First-principles data

We ran r²SCAN+rVV10 on AgCdScI6 (space group P312) and found that its calculated band gap is 1.27 eV.